Simulation summary

We ran r²SCAN+rVV10 on monoclinic CdAsP (C2, #5) and found that its ρ is 5.17 g/cm^3, its E_hull (compound itself excluded from the hull) is 15 meV per atom and its E_coh is 2.79 eV/atom.